Simulation summary

## SrSnTi₂O₆ in I4̄2m, No. 121
PBE+U results
calculated smallest direct gap: 1.722 eV

## Ba₂GaTaO₆ in Fm3̄m, No. 225
DFT-LDA results
calculated smallest direct gap: 3.995 eV

## B2PSb in R3m
DFT (PBEsol) results
calculated smallest direct gap: 1.496 eV

## γ-triphosphorus pentanitride in Imm2, No. 44, uniaxial strain ∥ [001]: -1.2%
DFT-LDA results
calculated smallest direct gap: 3.130 eV